| formula | space group | system | method | theoretical widest gap in the density of states around E_F [eV] | theoretical gap between the highest occupied and lowest unoccupied levels [eV] |
|---|---|---|---|---|---|
| orthorhombic Cs1 Hg1 Na1 S2 | No. 67 | indium-on-mercury substitution (InHg), 1-in-6 replacement | r2SCAN+rVV10 | 1.310 | 0.658 |